r²SCAN run on BaCeN2 (space group P6_3/mmc, hexagonal) (remark: without LO-TO splitting) finished: highest Γ-point phonon frequency = 493 cm-1
r2SCAN+rVV10 run on VF5 (space group P212121) (remark: without LO-TO splitting) finished: highest Γ-point phonon frequency = 820 cm-1
r²SCAN run on BiO3Sr (space group C2/m, monoclinic) (remark: without LO-TO splitting) finished: highest Γ-point phonon frequency = 542 cm-1
r2SCAN+U run on F6FeSr (space group R-3m, rhombohedral) (remark: has imaginary modes; without LO-TO splitting) finished: highest Γ-point phonon frequency = 557 cm-1
r²SCAN run on I3NaO8 (space group P-4, tetragonal) (remark: without LO-TO splitting) finished: highest Γ-point phonon frequency = 828 cm-1
r²SCAN run on Fe3Sc2Si (space group P6_3/mmc, hexagonal) (remark: without LO-TO splitting) finished: highest Γ-point phonon frequency = 362 cm-1
r²SCAN run on F8SiSr2 (space group C2/m, monoclinic) (remark: has imaginary modes; without LO-TO splitting) finished: highest Γ-point phonon frequency = 811 cm-1
r²SCAN run on BaO8P2Pd (space group C2/m, monoclinic) (remark: without LO-TO splitting) finished: highest Γ-point phonon frequency = 1171 cm-1
r²SCAN run on Ho2Zn(SO4)2(TeO3)2 (space group P-1) (remark: without LO-TO splitting) finished: highest Γ-point phonon frequency = 1165 cm-1
r²SCAN run on Al3C4Y5 (space group P4/mbm, tetragonal) (remark: without LO-TO splitting) finished: highest Γ-point phonon frequency = 579 cm-1
r2SCAN+rVV10 run on KTe2Y (space group R-3m, rhombohedral) (remark: without LO-TO splitting) finished: highest Γ-point phonon frequency = 186 cm-1
r2SCAN+rVV10 run on Ba2Bi3 (space group Immm) (remark: without LO-TO splitting) finished: highest Γ-point phonon frequency = 110 cm-1